First-principles data

α-cristobalite SiO2(101) with 4.9 single silanols per nm², I atom (bonded to In; accepting an H bond from O; one of 3 alike) of intact adsorbed InI3, coverage 0.61 per nm² by r2SCAN+rVV10 -> I–In bond length 2.69 Å, d(H···A) of the H-bond accepted from O 2.70 Å, Δz above the uppermost heavy atom of the adsorbate-free surface 2.8 Å